DFT results

Within r2SCAN, monoclinic Cd(OH)$_2$ (010) (Cm) (differently terminated) is found to have a surface formation energy of 0.6 J m⁻². The (10-2) facet of monoclinic Na$_6$(BO$_4$)(BO$_3$) (P2$_1$) was studied in r2SCAN, where its E$_{vac}$ − E$_{VBM}$ equals 4.0 eV.